DFT results

PbHfO$_{3}$ (Amm2); DFT (r2SCAN) (remark: doubtful: it includes the strain energy of another functional's geometry); energy relative to the Pm$\bar{3}$m phase -36.78 meV atom⁻¹
Ba3ScFeO6 (R-3c); DFT (r2SCAN); largest atomic spin magnetic moment 4.060 μ_B
ordered GeS$_{0.25}$Se$_{0.25}$Te$_{0.5}$ (Pm); GLLB-SC; m$_{e}$* 0.32 mₑ
PdTe2 (P-3m1); rev-vdW-DF2; ρ$_{calc}$ 8.089 g/cm³; mean nearest-neighbour (NN) spacing 2.725 Å; unit cell dimension a 4.068 Å; c lattice constant 5.180 Å; average nearest-neighbor distance at the 6-coordinate Pd site 2.725 Å [experimental value: density = 8.3 g/cm³ (Cd(OH)2 (C6) type, single crystal, X-ray density), a = 4.036, c = 5.128 Å (CdI2 type)]
NiBr$_{2}$, atomically thin sheet; hybrid DFT (HSE06); VBM depth below vacuum 7.07 eV
Si4CSn3 (Pm); TPSS; density of states N(E) averaged over approximately E$_{F}$ ± 0.2 eV 0.205 states/eV per atom
wurtzite SiGe (P63mc); optB88-vdW; polycrystalline longitudinal sound velocity 6.237 km s⁻¹; transverse sound velocity v$_{t}$ of the polycrystalline aggregate 3.864 km s⁻¹; Debye temperature derived from elastic moduli 452.0 K
MnO$_{2}$ (P4$_{2}$nm); DFT (PBE); m$_{e}$* 1.29 mₑ